* iridium monosilicide (IrSi) (Pnma), I at a vacancy trap on the Ir sublattice, iodine with 6 Si and 4 Ir in its coordination shell: PBEsol on rescaled r2SCAN geometries (remark: not checked against measurements; the lowest interstitial has a host atom off its site, which may take a high barrier to reach; the small cell strains the interstitial, raising its energy) binding energy of interstitial iodine to the vacancy excluding ZPE (positive for attraction) 2.42 eV, vacancy trap binding energy for the iodine interstitial (attraction positive, r2SCAN ZPVE included) 2.43 eV